Computed values

PtLi₂ (P6/mmm), (101̄0) slab, Li-terminated, with Pt beneath by r²SCAN => work function 2.7 eV
Al₅GaRh₆ (Cmmm), (001) slab, terminated by half a layer of GaAl₂, with 3 Rh beneath by r²SCAN => work function 4.3 eV
ZnHf₃N (Cmcm), (130) slab, Zn-terminated, with 3 Hf beneath by r²SCAN => work function 3.9 eV
Al₉Ni₂Sr (P6/mmm), (112̄0) slab, terminated by 2 Al, with 2 Al and SrNi₂Al₃ beneath by r²SCAN => work function 4.7 eV
Zn₆IrCo (Pmm2), (010) slab, terminated by 0.5 Zn (out of 2 Zn), with CoZn, 2 Zn and IrZn beneath by r²SCAN => work function 4.4 eV
Co₂TmB₂C (I4/mmm), (101) slab, terminated by half a layer of Tm, with Co beneath by r²SCAN => work function 3.0 eV
PtPdIrRu (P4mm), (101) slab, Ru-terminated, with Pt beneath by r²SCAN => work function 4.8 eV
AuBa (Pnma), (100) slab, Ba-terminated, with Au beneath by r²SCAN => work function 2.0 eV
Au₂PtRhBa₈ (P2/m), (001) slab, terminated by half a layer of Ba, with 2 Au beneath by r²SCAN => work function 2.5 eV
Zr3Ni2PdAl3 (P-62m), (10-10) surface, ending in half a plane of ZrPdAl over Al by r²SCAN => work function 4.2 eV
TiCe₃Sb₅ (P6₃/mcm), (101̄1) slab, Ce-terminated, with Sb beneath by r2SCAN+rVV10 => work function 3.6 eV
VNb₃O₈ (Cm), (100) slab, O-terminated, with Nb beneath by r²SCAN => work function 4.1 eV